Simulation summary

Calculations on Mg5Zn3SSe7 (R3m) with GGA-PBEsol yield a density of 3.867 g/cc, an average nearest-neighbor distance of 2.483 angstrom, a cell length a of 4.083 angstrom, a lattice parameter c of 80.52 angstrom and a mean distance d_avg of the 4 nearest atoms from the Mg site of 2.529 angstrom.